{"formula": "reaction Ru(CH2CHCHCH2)(CO)3(g) + 11/2 O2(g) → Ru(s) + 4 CO2(g) + 3 CO(g) + 3 H2O(g)", "xc": "CCSD(T) with measured sublimation enthalpies", "reaction enthalpy at 298 K [eV]": -23.39}
{"formula": "InGaZnO4 (amorphous, low density, 5.53 g/cm³)", "case": "metal with a share of the trapped electrons at an O vacancy (charge 0)", "xc": "r2SCAN ΔSCF", "remark": "not checked against measurements; a learned potential made the glass; some sites may ionize in a larger cell", "core-level Zn 2p binding-energy shift (relative to its element's mean in the defect-free film, mean over 11 sites where that is Zn) [eV]": 0.13, "core-level Zn 2p binding-energy shift (relative to its element's mean in the defect-free film, lowest of 11 sites where that is Zn) [eV]": -0.34, "core-level Zn 2p binding-energy shift (relative to its element's mean in the defect-free film, highest of 11 sites where that is Zn) [eV]": 0.57, "scatter (1σ) of the core-level Zn 2p binding-energy shift (over 11 sites where that is Zn) [eV]": 0.29, "core-level Zn 2p binding-energy shift (relative to its element's mean in the defect-free film, mean over the 5 sites where it's bonded to 2 O) [eV]": 0.36, "core-level Zn 2p binding-energy shift (relative to its element's mean in the defect-free film, mean over the 6 sites where it's bonded to 3 O) [eV]": -0.07}
{"formula": "wurtzite AlN(0001) capacitor with short-circuited Ni(110) electrodes", "case": "8 cation planes thick, fcc Ni strained to fit the film, abrupt single-domain model", "xc": "PBEsol with a finer k-mesh on r2SCAN+rVV10 geometries", "remark": "the same calculation in HSE06 missed its lab check", "electron barrier (interface that the polarization points away from) [eV]": 2.86, "electron barrier (interface that the polarization points toward) [eV]": 2.33, "hole barrier (interface that the polarization points away from) [eV]": 1.34, "hole barrier (interface that the polarization points toward) [eV]": 1.87}
{"formula": "TiN", "sg": "Fm-3m", "case": "Cu on Ti's site, rich limits set by the pure elements or spontaneous vacancies, ignoring other compounds", "xc": "PBEsol on r2SCAN geometries", "remark": "not checked against measurements", "solution energy (Ti-rich, Cu from bulk Cu) [eV]": 3.80, "solution energy (N-rich, Cu from bulk Cu) [eV]": 1.26}